Computed values

Formula & Space group & System & Functional & Remark & Result \\
\hline
LiAlSnSiN$_4$ & I$\bar{4}$ & interstitial H & DFT-r2SCAN & may include the filling of a band & binding energy of an extra hydrogen atom to the host lattice -1.94 eV \\
Sc$_{11}$V$_8$C$_{19}$ & R3m & interstitial H & DFT-r2SCAN & - & binding energy of an extra hydrogen atom to the host lattice 1.46 eV; relaxation volume Ω$_{rel}$ of an interstitial hydrogen atom 0.7 Å³; net cell magnetic moment change ΔM for one added H atom -0.46 Bohr magnetons \\
MgBeTe$_2$ & I$\bar{4}$2d & interstitial H & r2SCAN+rVV10 & - & binding energy of an extra hydrogen atom to the host lattice -1.68 eV; relaxation volume Ω$_{rel}$ of an interstitial hydrogen atom 4.5 Å³; net cell magnetic moment change ΔM for one added H atom 0.00 Bohr magnetons \\
Ti$_2$Os$_3$As & P$\bar{3}$m1 & interstitial H & DFT-r2SCAN & - & binding energy of an extra hydrogen atom to the host lattice -0.68 eV; relaxation volume Ω$_{rel}$ of an interstitial hydrogen atom 9.7 Å³; net cell magnetic moment change ΔM for one added H atom 0.00 Bohr magnetons \\
Ta4VC5 & I4/m & interstitial H & revTPSS & in a cell of 20 atoms & binding energy of an extra hydrogen atom to the host lattice -1.66 eV; relaxation volume Ω$_{rel}$ of an interstitial hydrogen atom 3.8 Å³ \\
TbMg & Pm-3m & interstitial H & DFT-r2SCAN & 4f moments left out & binding energy of an extra hydrogen atom to the host lattice 0.67 eV; relaxation volume Ω$_{rel}$ of an interstitial hydrogen atom -2.8 Å³; net cell magnetic moment change ΔM for one added H atom 0.60 Bohr magnetons \\
LiIr$_2$Si & Fm$\bar{3}$m & interstitial H & BEEF-vdW & - & binding energy of an extra hydrogen atom to the host lattice -1.00 eV; relaxation volume Ω$_{rel}$ of an interstitial hydrogen atom 4.0 Å³; net cell magnetic moment change ΔM for one added H atom 0.00 Bohr magnetons \\
M'-LuTaO$_4$ & P2/c & interstitial H & DFT-r2SCAN & - & binding energy of an extra hydrogen atom to the host lattice -2.26 eV; relaxation volume Ω$_{rel}$ of an interstitial hydrogen atom 21.2 Å³; net cell magnetic moment change ΔM for one added H atom 1 Bohr magnetons \\
Ti$_8$Co$_{17}$Al$_7$ & Fm$\bar{3}$m & interstitial H & DFT-r2SCAN & - & binding energy of an extra hydrogen atom to the host lattice -0.15 eV; relaxation volume Ω$_{rel}$ of an interstitial hydrogen atom 1.6 Å³; net cell magnetic moment change ΔM for one added H atom -0.99 Bohr magnetons; net moment loss −ΔM on addition of one H atom 0.99 Bohr magnetons \\
Mg$_4$In$_2$N & I4$_1$/amd & interstitial H & DFT-r2SCAN & - & binding energy of an extra hydrogen atom to the host lattice -0.67 eV; relaxation volume Ω$_{rel}$ of an interstitial hydrogen atom 2.2 Å³; net cell magnetic moment change ΔM for one added H atom 0.00 Bohr magnetons \\
HoRh2P2 & P-3m1 & interstitial H & DFT-r2SCAN & 4f moments left out & binding energy of an extra hydrogen atom to the host lattice -0.41 eV; relaxation volume Ω$_{rel}$ of an interstitial hydrogen atom 3.1 Å³; net cell magnetic moment change ΔM for one added H atom 0.00 Bohr magnetons \\
Ti$_4$NbN$_5$ & R$\bar{3}$m & interstitial H & DFT-r2SCAN & in a cell of 60 atoms & binding energy of an extra hydrogen atom to the host lattice -1.26 eV; relaxation volume Ω$_{rel}$ of an interstitial hydrogen atom 2.8 Å³ \\
LiY$_6$Mg$_{22}$ & Fm$\bar{3}$m & interstitial H & DFT-r2SCAN & - & binding energy of an extra hydrogen atom to the host lattice 0.84 eV; relaxation volume Ω$_{rel}$ of an interstitial hydrogen atom 0.6 Å³; net cell magnetic moment change ΔM for one added H atom 0.00 Bohr magnetons \\
AuZnGa & F$\bar{4}$3m & interstitial H & DFT-r2SCAN & sensitive to the k-mesh & binding energy of an extra hydrogen atom to the host lattice -0.67 eV \\
Mo3Ir3Ga & P63/m & interstitial H & r2SCAN+rVV10 & - & binding energy of an extra hydrogen atom to the host lattice -0.46 eV; relaxation volume Ω$_{rel}$ of an interstitial hydrogen atom 2.5 Å³; net cell magnetic moment change ΔM for one added H atom 0.00 Bohr magnetons \\
BaSrBi6 & Cm & interstitial H & r2SCAN+rVV10 & in a cell of 8 atoms & binding energy of an extra hydrogen atom to the host lattice -0.64 eV; relaxation volume Ω$_{rel}$ of an interstitial hydrogen atom 4.2 Å³ \\
CoPd$_9$ & P4/mmm & interstitial H & DFT-r2SCAN & - & binding energy of an extra hydrogen atom to the host lattice 0.21 eV; relaxation volume Ω$_{rel}$ of an interstitial hydrogen atom 5.1 Å³; net cell magnetic moment change ΔM for one added H atom -0.68 Bohr magnetons; net moment loss −ΔM on addition of one H atom 0.68 Bohr magnetons \\
CaPd$_3$ & Pm$\bar{3}$m & interstitial H & DFT-r2SCAN & - & binding energy of an extra hydrogen atom to the host lattice 0.52 eV; relaxation volume Ω$_{rel}$ of an interstitial hydrogen atom 2.1 Å³; net cell magnetic moment change ΔM for one added H atom 0.00 Bohr magnetons \\
La$_3$Ni$_6$Zn$_5$ & Immm & interstitial H & DFT-r2SCAN & - & binding energy of an extra hydrogen atom to the host lattice 0.18 eV; relaxation volume Ω$_{rel}$ of an interstitial hydrogen atom 4.9 Å³; net cell magnetic moment change ΔM for one added H atom 0.00 Bohr magnetons \\
TaW$_2$Mo$_5$Ge$_4$Si$_{12}$ & P4/mmm & interstitial H & DFT-r2SCAN & - & binding energy of an extra hydrogen atom to the host lattice -1.12 eV; relaxation volume Ω$_{rel}$ of an interstitial hydrogen atom 3.3 Å³; net cell magnetic moment change ΔM for one added H atom 0.00 Bohr magnetons \\
CaNi & R$\bar{3}$m & interstitial H & DFT-r2SCAN & in a cell of 12 atoms & binding energy of an extra hydrogen atom to the host lattice 0.55 eV; relaxation volume Ω$_{rel}$ of an interstitial hydrogen atom -11.2 Å³ \\
PtAuGaSi & Pmn2$_1$ & interstitial H & DFT-r2SCAN & - & binding energy of an extra hydrogen atom to the host lattice -0.94 eV; relaxation volume Ω$_{rel}$ of an interstitial hydrogen atom 9.7 Å³; net cell magnetic moment change ΔM for one added H atom 0.00 Bohr magnetons \\
La$_7$Ni$_{16}$ & I$\bar{4}$2m & interstitial H & DFT-r2SCAN & - & binding energy of an extra hydrogen atom to the host lattice 0.42 eV; relaxation volume Ω$_{rel}$ of an interstitial hydrogen atom 3.9 Å³; net cell magnetic moment change ΔM for one added H atom 0.00 Bohr magnetons \\
Ni$_4$GeAs$_3$ & P6$_3$/mmc & interstitial H & r2SCAN+rVV10 & in a cell of 16 atoms & binding energy of an extra hydrogen atom to the host lattice -0.90 eV; relaxation volume Ω$_{rel}$ of an interstitial hydrogen atom 3.2 Å³ \\
MnAlBO$_4$ & Pnma & interstitial H & r2SCAN+U & - & binding energy of an extra hydrogen atom to the host lattice -2.19 eV; relaxation volume Ω$_{rel}$ of an interstitial hydrogen atom 1.6 Å³; net cell magnetic moment change ΔM for one added H atom 1 Bohr magnetons \\
CoIrGa2 & Fm-3m & interstitial H & DFT-r2SCAN & - & binding energy of an extra hydrogen atom to the host lattice -1.01 eV; relaxation volume Ω$_{rel}$ of an interstitial hydrogen atom 5.0 Å³; net cell magnetic moment change ΔM for one added H atom 0.07 Bohr magnetons \\
Li2Mg2Te3 & Cmcm & interstitial H & DFT-r2SCAN & - & binding energy of an extra hydrogen atom to the host lattice -1.61 eV; relaxation volume Ω$_{rel}$ of an interstitial hydrogen atom -6.3 Å³; net cell magnetic moment change ΔM for one added H atom 1 Bohr magnetons \\
Lu4Co7Ga & R-3m & interstitial H & DFT-r2SCAN & - & binding energy of an extra hydrogen atom to the host lattice 0.16 eV; relaxation volume Ω$_{rel}$ of an interstitial hydrogen atom 2.3 Å³; net cell magnetic moment change ΔM for one added H atom -0.86 Bohr magnetons; net moment loss −ΔM on addition of one H atom 0.86 Bohr magnetons \\
Ta$_4$NbC$_5$ & R$\bar{3}$m & interstitial H & DFT-r2SCAN & - & binding energy of an extra hydrogen atom to the host lattice -1.00 eV; relaxation volume Ω$_{rel}$ of an interstitial hydrogen atom 2.2 Å³; net cell magnetic moment change ΔM for one added H atom 0.00 Bohr magnetons \\
Ru$_3$IrTe$_8$ & R$\bar{3}$ & interstitial H & DFT-r2SCAN & - & binding energy of an extra hydrogen atom to the host lattice -1.02 eV; relaxation volume Ω$_{rel}$ of an interstitial hydrogen atom 3.8 Å³; net cell magnetic moment change ΔM for one added H atom 0.00 Bohr magnetons \\
FeCo2BeSi2 & Cmmm & interstitial H & DFT-r2SCAN & - & binding energy of an extra hydrogen atom to the host lattice -0.54 eV; relaxation volume Ω$_{rel}$ of an interstitial hydrogen atom 2.3 Å³; net cell magnetic moment change ΔM for one added H atom 0.82 Bohr magnetons \\
Sc$_3$V$_7$C$_8$ & I4/m & interstitial H & DFT-PBEsol & - & binding energy of an extra hydrogen atom to the host lattice 1.35 eV; relaxation volume Ω$_{rel}$ of an interstitial hydrogen atom -0.2 Å³; net cell magnetic moment change ΔM for one added H atom 0.00 Bohr magnetons \\